With transition-state theory on r2SCAN+rVV10, we obtain for one HF molecule in Si40O40N18C10H14 model of amorphous SiOCN with 11 at.% hydrogen (remark: not checked against measurements; the glass is a bond-switching model; may hold only below about 10^0 Pa; for the intact gas, which may also react with the glass; uncertain by an order of magnitude or more; a real film may be far more permeable; in some cells one of the path's saddles is unconfirmed, so the barrier may be too low, or the gas only turns or shifts at the saddle) a log₁₀[P/(mol m⁻¹ s⁻¹ Pa⁻¹)] for the dilute gas at 25 °C, 5-cell median of -10.6. With LAK on r2SCAN geometries, we obtain for a Zn atom (bonded to 5 O; to 4 O without the defect; 3.62 Å from the defect) at an O vacancy holding one H (charge -1; as H on metal; the missing O was bonded to 3 Ga and 1 Zn; nearest metals Ga at 2.0 Å, Ga at 2.2 Å, Ga at 2.4 Å, Zn at 2.4 Å and Ga at 3.0 Å) in amorphous InGaZnO_x (In/Ga/Zn molar ratio 1/3/2) (remark: such values missed their lab check; a learned potential made the glass; it may ionize in a larger cell; metals trap two of the electrons, and in HSE06 such forms are almost never as stable as charge +1; includes a lasting rearrangement of the glass) a ⁶⁷Zn quadrupolar coupling constant C_Q of -22.8 MHz. Calculations on the aqueous oxidation of the Si-Sn bond of SiH2(OH)-SnH3 (a cluster model of SiGeSn) by H2O2 (3 further explicit waters, etchant at 1 mol/L, multistep oxidation) with PBE0-D3(BJ)/SMD//B3LYP-D4 (remark: this method missed its lab check; the change with temperature is unreliable; a lower path may exist) yield a log10 of the pseudo-first-order Eyring rate constant per bond in s⁻¹ at 80 °C and 1 mol/L etchant of 0.4. Calculations on gaseous Ni(iPr-amd) (name: (N,N'-diisopropylacetamidinato)nickel) with ωB97M-V//ωB97X-D3(BJ) (remark: spin-contaminated; lacks the spin-orbit correction) yield a contribution of nickel 3d atomic orbitals to the molecular orbital holding the excess electron in the rearranged anion of 91 %, a contribution of nickel 4s atomic orbitals to the molecular orbital holding the excess electron in the rearranged anion of 5 % and an excess-electron orbital RMS radius, rearranged anion of 0.9 angstrom. With r2SCAN with semicore states, we obtain for a Ga atom (bonded to 4 O at 1.80 to 1.89 Å) in non-crystalline InGaZnO4 formed by cooling at 3 kelvin per picosecond (sample 8, generated by quenching, no defect introduced) (remark: such values missed their lab check; a learned potential made the glass; the sign means little, as η is near 1) a ⁷¹Ga quadrupolar coupling constant C_Q of 15.5 MHz. Calculations on Mg/Hf co-substituted GaN in the layered hexagonal phase, kept flat, with cation-site fractions of 8.33% and 8.33%, respectively (stress-free, Ga40Mg4Hf4N48 SQS supercell, one configuration) with DFT-LDA (remark: not checked against measurements) yield a total energy relative to the wurtzite structure of 333.2 meV per formula unit. Calculations on substitutional Nb on the Si sublattice paired with a single Si vacancy in NbSi2 [No. 180] with RPBE + transition-state theory with r2SCAN vibrations (remark: the same calculation in r2SCAN missed its lab check on diffusion in compounds) yield a base-10 logarithm of the c-axis defect diffusivity in cm²/s at 300 °C of -16.1. Calculations on the polar Pca2₁ phase of HfO2 with 6.25 cat.% Sr and compensating vacancies on 3.12% of O sites, the Sr filling adjacent cation planes perpendicular to b in turn (stress: 0, cell: Hf30Sr2O62, polarization switching: homogeneous, path: via tetragonal) with DFT-LDA (remark: not checked against measurements; the tetragonal structure is no minimum here, so the path may pass by others) yield a switching barrier E_b of 89.4 meV per formula unit, a total energy change on polarization reversal with the dopant configuration frozen of 39.9 meV per formula unit and a spontaneous polarization P_s (half the switched charge along c) of 43.9 μC/cm². Calculations on a free-standing (001) slab of polar orthorhombic (Pca21) HfO2 with 6 cation layers (bulk polarization along c, 1×2 supercell, OH⁻ on the positive termination and H⁺ on the negative one, each at a coverage of 1 per 52 Å² cell) with r2SCAN+rVV10 (remark: not checked against measurements; sensitive to the arrangement of H; the k-mesh can miss a band edge) yield an ionization energy I at the face with positive polarization charge of 8.05 eV, an ionization potential of the negatively polarized surface of 7.29 eV, an electron affinity (EA) on the face with positive polarisation charge of 3.75 eV, an electron affinity (negative polarization face) of 2.99 eV and a theoretical band-gap energy (counting any surface states) of 4.30 eV. Calculations on tetragonal (P4mm) PbTiO3(001) sandwiched between short-circuited Pt(001) electrodes (17 cation planes thick, ending in PbO, fcc Pt strained to fit the film, abrupt single-domain model, with Sr in place of all the outermost cations at its top interface, polarized away from the top interface) with r2SCAN+rVV10 (remark: not checked against measurements) yield a thickness-direction zero-field polarization of the structure midway through the film of 83.6 μC/cm², a displacement field D in the middle of the film of 82.2 μC/cm², a through-thickness strain in the middle of the film relative to bulk strained to the same in-plane lattice of -0.9 % and a mean out-of-plane polar shift between the cation and anion sublattices in the bulk of 0.41 angstrom. With GGA-PBEsol, we obtain for a Pd-vacancy complex in fcc Au (minimum-energy geometry along the jump path) (remark: a rival form or path lies close; this method missed its lab check) a V_rel of -9.4 Å^3. Calculations on a single Mo adatom on Mo(110) at −1.5% biaxial strain with r2SCAN+rVV10 (remark: not checked against measurements) yield a lowest hopping diffusion barrier of 0.585 eV. With ωB97M-V//ωB97X-D3(BJ), we obtain for the gas-phase reaction TiCl4 + cyclo[CH2SiH2CH2SiH2] → Ti(CH2SiH2CH2SiH2Cl)Cl3 (second reactant: a molecular model of a carbosilane ring of two Si; surface modeled: a low-k organosilicate) (remark: another of the model's groups binds in the highest saddle, which may lie too low) a ratio of the Eckart tunneling-corrected to the uncorrected rate constant for the highest TS at 100 °C of 1, a ratio of the Eckart tunneling-corrected to the uncorrected rate constant for the highest TS at 200 °C of 1, a ratio of the Eckart tunneling-corrected to the uncorrected rate constant for the highest TS at 300 °C of 1 and a ratio of the Eckart tunneling-corrected to the uncorrected rate constant for the highest TS at 400 °C of 1. With rev-vdW-DF2, we obtain for the reaction Si2H6* → 2 SiH3* on Si-terminated hexagonal MoSi2(10-11) (remark: not checked against measurements) a ΔE of reaction with adsorbates at infinite separation of -1.31 eV. With r²SCAN, we obtain for an O atom (bonded to 4 In at 2.06 to 2.27 Å) in glassy In2O3 (sample 3, generated by quenching, no defect introduced) (remark: such values missed their lab check; a learned potential made the glass) a ¹⁷O quadrupole coupling C_Q (eQV_zz/h) of 2.34 MHz and a quadrupolar asymmetry parameter η_Q of 0.66. Calculations on TaH2F2 → TaH2F + F (gas phase) with ωB97M-V//ωB97X-D3(BJ) (remark: not checked against measurements) yield a bond dissociation energy at 0 K of 6.67 eV. Calculations on a Ga atom (neighbours O at 1.85, 1.87, 1.89, 1.97 and 2.12 Å; nearest metal Ga at 3.00 Å; 4.21 Å from the defect) at an O vacancy holding one H (charge 0; as H on metal; the missing O was bonded to 2 Ga; nearest metals Ga at 1.2 Å, Ga at 2.2 Å, Ga at 3.2 Å, Ga at 3.5 Å and Ga at 3.5 Å) in glassy Ga2O3 with r²SCAN (remark: not checked against measurements; a learned potential made the glass; this method's Ga and In couplings were 30 to 70% too small in two measured radicals; the isotropic part lacks core polarization; this form is never the stable one in HSE06) yield an isotropic hyperfine parameter for ⁶⁹Ga of 24.0 MHz, a principal value of A(⁶⁹Ga) with the smallest magnitude of 22.7 MHz, a ⁶⁹Ga hyperfine coupling A_yy (intermediate-magnitude principal value) of 23.2 MHz and a ⁶⁹Ga hyperfine coupling A_zz (largest-magnitude principal value) of 26.2 MHz. Calculations on the gas-phase dissociative ionization e⁻ + Zr(CH2Ph)Cl3 → Zr(CH2Ph)Cl2⁺ (rearranged) + Cl + 2 e⁻ with r2SCAN-D4//ωB97X-D3(BJ) (remark: not checked against measurements) yield an E_th (thermochemical, 0 K) of 10.74 eV. Calculations on perovskite-phase KTaO3 (P4mm phase, (001) film, biaxial strain of -3%, a ≤ b in pseudocubic notation) with r2SCAN+rVV10 (remark: not checked against measurements; functionals give different space groups) yield a unit cell parameter a of 3.863 angstrom, a b lattice parameter of 3.863 angstrom, a c of 4.113 angstrom, a V/Z of 61.36 Å^3 and an average inter-octahedral bond angle at the shared anions of 172.3 °. With transition-state theory on optB88-vdW//r2SCAN+rVV10, we obtain for dicarbonyl(cyclopentadienyl)(ethyl)ruthenium adsorbed on a full inhibitor layer of butanethiol (bound by BuSH → C4H9S* + ½ H2; 5.7 per nm²) on clean Ru(0001) (1.57 nm² supercell, gas pressure 10 Pa) (remark: not checked against measurements; with estimated vibrations) a base-10 logarithm of the equilibrium fractional coverage of the intact adsorbate at 250 °C, without reactions of -10.1. With r²SCAN, we obtain for an O atom (bonded to 1 In and 3 Zn at 1.97 to 2.34 Å) in amorphous InGaZnO_x (In/Ga/Zn molar ratio 2/3/1) (sample 2, generated by quenching, no defect introduced) (remark: such values missed their lab check; a learned potential made the glass) a ¹⁷O quadrupole coupling C_Q (eQV_zz/h) of -3.01 MHz and a quadrupolar asymmetry parameter η_Q of 0.43. Calculations on one HF molecule in amorphous C96H54 (a-C:H, [H] = 36 at.%) (in one cell's bottleneck window, ringed by 24 C atoms, centered 1.69 Å from the nearest glass atom before guest insertion, minimum H–C separation 1.76 Å) with r2SCAN+rVV10 (remark: the glass is a bond-switching model) yield a jump length across the barrier of 4.5 angstrom, a maximum net host-atom displacement Δr_max for the jump of 0.2 angstrom, a barrier height of that single hop above the higher of its two minima, at coarser numerical settings of 0.62 eV and a single-jump E_a from the more stable side (coarser settings) of 0.72 eV. With ωB97M-V/SMD//B3LYP-D4 with no outer waters, we obtain for [Zn(HS)(H2O)4]⁺(aq) (distorted trigonal bipyramidal, singlet; ligand, in any protonation state: sulfide) an E(HOMO) of -8.837 eV, an ε_LUMO (orbital may be diffuse) of 0.459 eV, an implicit-solvent free energy of solvation of -382.2 kJ mol⁻¹ and a dipole moment relative to the centre of mass of 14.30 D. With CCSD(T) with measured sublimation enthalpies, we obtain for the reaction Ir(acac)(CO)2(g) + 5/2 H2(g) → Ir(s) + 4 CO(g) + 3 CH4(g) (acac: acetylacetonate) a heat of reaction at 298 K (ΔH) of 0.03 eV.